Within PBEsol on rescaled r²SCAN geometries, the interstitial-interstitial H–N complex in cubic Al [Fm-3m, No. 225] (108-site supercell) (remark: not checked against measurements) is found to have a binding energy of the lowest-energy configuration found (positive = attractive) of 0.131 eV.
Within LAK on r²SCAN geometries, a Ga atom (bonded to 5 O; 2.06 Å from the defect) at an O vacancy with one H 4.4 Å away (charge +1; as H on metal; the missing O was bonded to 1 In and 2 Ga; the metals nearest to the vacant site are Ga at 2.1 Å, Ga at 2.5 Å, In at 2.7 Å, In at 3.1 Å and Ga at 3.2 Å) in a-In-Ga-O (cation ratio In:Ga = 2:1) (remark: such values missed their lab check; a learned potential made the glass; the sign means little, as η is near 1) is found to have a gallium-71 quadrupolar coupling C_Q of -9.7 MHz.
[Sr(C₃H₂O₄)(OH)(H₂O)₅]⁻ in aqueous solution (roughly dodecahedral, singlet, ligand bound by 2 carboxyl O; ligand, in any protonation state: malonate) was studied in ωB97M-V/SMD//B3LYP-D4 with no outer waters, where its Wiberg bond index between Sr and the carboxyl O of the ligand equals 0.06, its lowest Wiberg index between strontium and an aqua ligand equals 0.04 and its largest Sr–O(water) Wiberg bond index equals 0.06.
Within PBEsol on rescaled r²SCAN geometries, Br bound to the Al vacancy in cubic CoAl [Pm-3m, No. 221] (Br next to 8 Co and 6 Al, including the vacancy's formation, Br taken from HBr with release of H2, removed Al referred to the pure element) (remark: not checked against measurements; run without spin, though r2SCAN would give the crystal moments) is found to have a solution energy without ZPE correction of 5.42 eV and a ZPE-corrected solution energy (ZPE from r2SCAN) of 5.41 eV.
O₃ adsorbate on a clean RuO₂(110) substrate (coverage 0.85 per nm², intact) was studied in rev-vdW-DF2 (remark: the same calculation in r2SCAN+rVV10 missed its lab check; at best metastable, as a reacted form is lower in r2SCAN+rVV10), where its E_ads (negative for stable adsorption) equals -2.94 eV.
An ordered monolayer of the carboxylic acid C9H18O2 (R-COOH → RCOO* + ½ H2, R = octyl) on bare CoSi2(111), ending in a Si-Co-Si trilayer (4.1 molecules per nm², 2 per cell) was studied in BEEF-vdW on rev-vdW-DF2 geometries (remark: not checked against measurements), where its reaction energy per molecule relative to the uncoated surface and gas-phase molecules (negative = favorable) equals -1.63 eV and its bare-surface work function Φ0 equals 5.37 eV.
Within r²SCAN+rVV10//rev-vdW-DF2, the reaction Ir(cod)(Cp)* → Ir(Cp)* + cod* on Ir(211) precovered with 5.5 H per nm² (1.82 nm² cell, cod: 1,5-cyclooctadiene) (remark: the same calculation in rev-vdW-DF2 missed its lab check on clean surfaces' barriers; an adsorbate's ring lies on the surface, and has nearly left its metal; the barrier may be far too high, as the path may not begin at the reactant's lowest pose; DFT didn't follow the whole path) is found to have an activation energy (Ea) relative to the adsorbed reactant state of 2.11 eV.
A surface Hf atom (bonded to 6 O; 1.7 Å below the adsorbate-free surface's top heavy atom) beside the adsorbed product of the step O-H* + O-Hf(NEtMe)3* → (O)2Hf(NEtMe)2* + HNEtMe (earlier: Hf(NEtMe)4 binds at O-H and loses NEtMe as HNEtMe) on amorphous HfO₂ surface with OH at an areal density of 6.7 nm⁻² (coverage 0.84 per nm²) was studied in HSE06 ΔSCF on r²SCAN+rVV10 geometries (remark: its lab check passed, but had no case like this; one small patch, and a learned potential made the glass; its calibration, in a metal, may not carry over; the product may have lower forms; less sure for a transition metal in a compound), where its Hf 4f7/2 binding energy (referenced to the vacuum level of the adsorbate-free surface, calibrated to one measured line) equals 20.47 eV.
An O atom (bonded to 2 Ga and 2 Zn at 1.88 to 2.08 Å) in a-Ga-Zn-O (cation ratio Ga:Zn = 5:1) (defect-free, quenched sample 8) was studied in r2SCAN (remark: such values missed their lab check; a learned potential made the glass), where its ¹⁷O quadrupole coupling C_Q (eQV_zz/h) equals -3.07 MHz and its quadrupolar asymmetry parameter ηQ equals 0.72.
The ligand transfer F* + WCl6 → Cl* + WFCl5, which hands Cl to a top Hf atom (originally bonded to 6 F) on HfF₄(100) facet (1.52 nm² cell) was studied in transition-state theory on RPBE//r²SCAN+rVV10 (remark: r2SCAN+rVV10 missed its lab check on barriers), where its log10 of the rate per vacant site in s⁻¹ for barrier crossing from the gas phase, 1 Torr and 150 °C equals -17.5, its log10 of the rate per vacant site in s⁻¹ for barrier crossing from the gas phase, 1 Torr and 250 °C equals -14.1 and its log10 of the rate per vacant site in s⁻¹ for barrier crossing from the gas phase, 1 Torr and 350 °C equals -11.8.
Ni diffusing interstitially in tetragonal Ta [P4₂/mnm, No. 136] was studied in RPBE on r²SCAN geometries (remark: the same calculation in r2SCAN missed its lab check; a lower path may be missing), where its highest transition-state energy, with the substitutional dopant as the zero of energy equals 2.73 eV.
Be-substituted AlP (F-43m, 3.12% Be occupancy on the Al site, 7.6×10²⁰ cm⁻³) (periodic array of neutral dopants, at the undoped r2SCAN lattice, no spin-orbit coupling) was studied in r2SCAN (remark: the same calculation in HSE06 missed its lab check), where its optical effective mass m*_opt (undoped host, rigid bands, same hole concentration) equals 0.642 m_e and its unscreened plasma frequency ħω_p (rigid-band model of the undoped host, same hole density) equals 1.28 eV.
F on N's site with added H near the interface of Al2O3 on GaN(0001) (0.4 Å into the GaN from interface 1, the Ga face, (0001), of GaN against Al2O3) was studied in r2SCAN (remark: one site in one model; not checked against measurements), where its energy required to remove the H atom to a free neutral atom at fixed defect charge +2 equals 1.33 eV, its energy required to remove the H atom to a free neutral atom at fixed defect charge +1 equals 2.97 eV, its binding energy with respect to free atomic hydrogen (positive if favorable) for a Fermi level at the GaN valence band edge equals 3.02 eV and its H removal energy referenced to the free atom at EF = (Ec + Ev)/2 of GaN (positive if bound) equals 2.17 eV.
a shorted metal-ferroelectric-metal structure of Pca2_1 HfO₂(111) with Ru(0001) as top and bottom electrodes (6 cation planes thick, hcp Ru strained to fit the film, abrupt single-domain model, polarization counted from cubic fluorite, with 1/2 H added for each outermost cation at its top interface, polarized toward the top interface) was studied in LDA on r²SCAN+rVV10 geometries (remark: not checked against measurements), where its Ez in the film (+z along the out-of-plane polarization) equals 0.7 MV/cm.
Within HSE06 on r²SCAN geometries, an O atom (bonded to 3 Ga; 3.24 Å from the defect) at an O vacancy (charge +2; the missing O was bonded to 3 Ga; nearest metals Ga at 1.6 Å, Ga at 2.4 Å, Ga at 3.1 Å, In at 3.3 Å and Ga at 3.6 Å) in a-In-Ga-O (cation ratio In:Ga = 1:5) (remark: such values missed their lab check; a learned potential made the glass; includes a lasting rearrangement of the glass) is found to have a ¹⁷O quadrupole coupling C_Q (eQV_zz/h) of 6.63 MHz.
Within r²SCAN molecular dynamics, the recoil ejection of Si from the surface of hydrogen-terminated silicon (111) surface (one H per topmost atom) after uptake of 2.6 HCl per square nanometer (kick along the outward normal to the Si atom and not to its ligands, which has 1 Si-Si and 3 Si-Cl bonds to the surface or its ligands and lies 0.82 Å below the highest atom, 1.15 nm² cell at 0 K, one trajectory after a recoil of 4.707 eV, the departing fragment being the kicked atoms with any ligands that hung on them, less any that have broken away) is found to have a vertical rise of the escaping fragment at 49.21 fs of 0.51 Å.
Within r²SCAN molecular dynamics, one impact of a neutral 25 eV Ne atom on bare α-quartz SiO₂(0001), closed by siloxane bridges (incident along the normal, aimed at a point 0.1 Å from the highest Si atom, on a line that passes 1.57 Å from O at the top and 1.51 Å from O 0.1 Å below the top, slab at 0 K, depths below the host's highest atom, negative above it) (remark: one trajectory, not a mean) is found to have a kinetic energy (KE) of the bombarding particle after 36.2 fs of 5.75 eV and a kinetic energy (KE) of the bombarding particle after 44.9 fs of 5.89 eV.
Within PBEsol on rescaled r²SCAN geometries, a freestanding [2-1-10]-oriented nanowire, 0.64 nm in diameter, of hexagonal Re [P6₃/mmc, No. 194] (6 atoms per repeat) (remark: not checked against measurements) is found to have an excess energy with respect to bulk at 0 K of 2.160 eV per atom and an excess energy per unit nominal surface area at 0 K of 3.78 J/m^2.
Within DD-RSH-CAM, In_Al in cubic Ga₃AlP₄ [P-43m, No. 215] (an ordered alloy) is found to have a closest indium–phosphorus distance, charge state 0 of 2.51 Å and a magnitude of the In displacement from its lattice site for defect charge 0 of 0.00 Å.
the F_O defect in a-In-Ga-Zn-O with a cation ratio of In:Ga:Zn = 1:1:2 (at an O site originally bonded to Ga at 1.84 Å, Ga at 1.88 Å, Zn at 1.97 Å) was studied in r2SCAN (remark: a learned potential made the glass; not checked against measurements; one site in one model; includes a lasting rearrangement of the glass), where its Fermi level, counted upwards from the conduction band minimum, at which the ion takes two electrons and parts into a neutral O vacancy and a distant ion (charge +1) equals 0.73 eV.
Within HSE06 ΔSCF on r²SCAN+rVV10 geometries, a surface Zr atom (bonded to 6 O, and to N of the adsorbate; 1.5 Å below the adsorbate-free surface's top heavy atom) beside intact adsorbed SiH2(NEt2)2 on hydroxylated monoclinic ZrO₂(-111) surface (4.5 bridging OH/nm²) (coverage 0.75 per nm²) (remark: its lab check passed, but had no case like this; a bond of the surface opens; less sure for a transition metal in a compound) is found to have a Zr 3d5/2 binding energy shift relative to the substrate peak of -0.19 eV.
the Ga(C₂H₅)₃···CH₃C(O)OH reactant complex on the gas-phase protonolysis pathway to Ga(CH₃C(O)O)(C₂H₅)₂ + C₂H₆ (singlet) was studied in PBE0-D3(BJ)//ωB97X-D3(BJ) (remark: not checked against measurements), where its relative enthalpy at 298 K (vs. separated reactants) equals -56.2 kJ/mol.
C_As at the As core of the vacancy-type Frank partial dislocation in cubic GaAs [F-43m, No. 216] (Burgers vector 1/3⟨111⟩, line along ⟨110⟩, fault plane (111), lowest core structure found, one defect per 16.0 Å of line) was studied in HSE06 on r²SCAN geometries (remark: the same calculation in r2SCAN missed its lab check in Si; includes the potential of a charged line, which depends on the cell), where its Eb to the dislocation (q = -1, Eb > 0 attractive) equals 0.55 eV.
the gas-phase abstraction SiHCl3 + Br → SiCl3 + HBr was studied in r²SCAN-D4 on a saddle from the learned potential OrbMol-v2 (remark: not checked against measurements; DFT didn't confirm this saddle), where its doublet transition-state energy without ZPE, relative to the free reactants equals -21.0 kJ/mol.